Computed values

At the r2SCAN-D4//PBE0-D3(BJ) level, the gas-phase reaction Ti(NMe2)(OiPr)3 → Ti(OiPr)3 + NMe2 (remark: not checked against measurements) shows an enthalpy of bond dissociation at 298 K of 301.8 kJ/mol.
At the ωB97M-V//ωB97X-D3(BJ) level, the gas-phase dissociative ionization e⁻ + TaMe → Ta + CH3⁺ + 2 e⁻ (remark: not checked against measurements; an atom's spin-orbit lowering may be too small) shows a thermodynamic threshold energy at 0 K of 12.21 eV.
At the HSE06 on r2SCAN geometries level, an O atom (neighbours Ga at 1.85 Å (which has 3 O), Ga at 1.90 Å (5 O), Zn at 1.98 Å (5 O); 3.13 Å from the defect) at an O vacancy (charge +1; the missing O was bonded to 1 In, 1 Ga and 2 Zn; nearest metals Ga at 1.8 Å, Zn at 2.1 Å, Zn at 2.5 Å, In at 2.6 Å and Ga at 3.5 Å) in amorphous InGaZnO4 (cooled at 3 K/ps) (remark: a learned potential made the glass; it may ionize in a larger cell; this form is never the stable one in HSE06) shows a Ns↑ − Ns↓ in the atom's PAW sphere of 0.006 electrons and a spin-up minus spin-down p occupancy of the atom's PAW sphere of 0.049 electrons.
At the HSE06 (partly with r2SCAN force constants) + T-matrix and Boltzmann transport level, a hafnium dopant on a carbon site in zinc-blende CSi (neutral, off-site Hf, vacancy–interstitial-like, defect concentration 1×10²⁰ cm⁻³) (remark: the same calculation in r2SCAN missed its lab check; may not be converged in the phonon mesh; from a small supercell, whose images affect the defect strongly) shows a relative lowering of the 300 K lattice thermal conductivity of 77 % and a defect-induced thermal resistivity at 300 K of 6.2 m K/kW.
At the ωB97M-V//ωB97X-D3(BJ) level, the gas-phase reaction NH3 + SiH(OSiH3)3 → H2 + Si(NH2)(OSiH3)3 (second reactant: a molecular model of a hydride; surface modeled: silica) shows a ratio of the Eckart tunneling-corrected to the uncorrected rate constant for the highest TS at 100 °C of 1.8, a ratio of the Eckart tunneling-corrected to the uncorrected rate constant for the highest TS at 200 °C of 1.4, a ratio of the Eckart tunneling-corrected to the uncorrected rate constant for the highest TS at 300 °C of 1.3 and a ratio of the Eckart tunneling-corrected to the uncorrected rate constant for the highest TS at 400 °C of 1.2.
According to HSE06 (relaxed in HSE06), substitutional N at the O site in a-InGaZnO with In:Ga:Zn = 1:4:1 (at an O site with original bond lengths of 1.82 and 1.83 Å (Ga–O) and 2.02 Å (Zn–O)) (remark: a learned potential made the glass; not checked against measurements, and a related check on crystals missed; one site in one model; includes a lasting rearrangement of the glass) has a donor level (1+/0) below Ec of 1.27 eV, a transition level (1+/1−) above Ev of 2.12 eV and a donor level (1+/0) above Ev of 1.77 eV.
At the PBE0-D3(BJ) level, the gas-phase reaction GeCl3(NHEt) → GeCl3(NH2) + C2H4 (remark: not checked against measurements) shows a ΔH‡ (298 K), one step of 290.7 kJ/mol and a one-step entropy change on activation at 298 K and 1 bar of 7 J/(mol K).
At the transition-state theory on optB88-vdW//r2SCAN+rVV10 level, the reaction [C2H3O2]* + Ru(tmm)(CO)3 → [C2H3O2]Ru(tmm)(CO)2* + CO (Ru(tmm)(CO)3 = tricarbonyl(trimethylenemethane)ruthenium) at a full inhibitor layer of acetic acid (bound by AcOH → C2H3O2* + ½ H2; 7.6 per nm²) on bare Ru(0001) (1.57 nm² cell, gas at 10 Pa) (remark: not checked against measurements; an unconfirmed saddle; with estimated vibrations) shows a log10(net TOF / s⁻¹) at 150 °C, without competing reactions of -22.3, a log10(net TOF / s⁻¹) at 250 °C, without competing reactions of -18.3 and a log10(net TOF / s⁻¹) at 350 °C, without competing reactions of -15.5.
At the LAK ΔSCF on r2SCAN geometries level, an In atom (with a share of the trapped electrons; neighbours O at 2.13, 2.19, 2.28 and 2.61 Å; nearest metal In at 3.04 Å; 1.51 Å from the defect) at an O vacancy (charge 0; the missing O was bonded to 3 In; nearest metals In at 1.5 Å, In at 1.8 Å, In at 3.0 Å, In at 3.6 Å and In at 3.7 Å) in In2O3 (amorphous) (remark: not checked against measurements; a learned potential made the glass) shows an In 3d XPS binding energy shift vs. the mean over In atoms in the defect-free film of -0.10 eV.
According to rev-vdW-DF2, the surface step MoI* + H* → Mo* + HI* on a Mo(321) surface (remark: this method missed its lab check; no saddle, and the path may rise further; the top lies below the separated reactants or products) has an energy barrier of the proposed pathway from the isolated adsorbed reactants of 2.08 eV.
According to r2SCAN+rVV10, RuAl(110) + 8.0 Br/nm² (adsorbed on the bare surface) (1.00 nm² supercell) (remark: r2SCAN+rVV10's magnetism here may be an artefact) has an initial mean Bader charge of surface Ru later bonded to 2 added Br of -1.83 e, a mean Bader charge of surface Ru bonded to 2 added Br, after modification of -1.36 e, a mean Ru–Al back-bond length before modification, for back bonds that stay intact, surface Ru bonded to 2 of the added Br of 2.577 Å and a mean Ru–Al back-bond length after modification, intact back bonds of surface Ru bonded to 2 added Br of 2.612 Å.
According to HSE, a hafnium dopant on a titanium site in tetragonal O3PbTi (space group P4mm, tetragonal) (chemical potentials referenced to the elemental phases) (remark: a hybrid suits this metal reservoir poorly; not checked against measurements) has a formation energy with the Fermi level at midgap of -0.70 eV, a stable charge state q at midgap EF of 0.00 e and an energy of formation for net charge 0 with the electron chemical potential at the VBM of -0.70 eV.